Computed values

- MgGeS2 (space group #186): r2SCAN0 computed electronic band gap 2.79 eV